DFT (PBEsol) predicts that BaSr2MgO (barium strontium magnesium oxide) (P4/mmm, no. 123) has an atomic volume of 30.3 Å³/atom. r2SCANh gives Pb2CdSn2S5 (R-3m) (+1.5% biaxial strain in the (0001) plane) an atomic volume of 24.8 Å³/atom.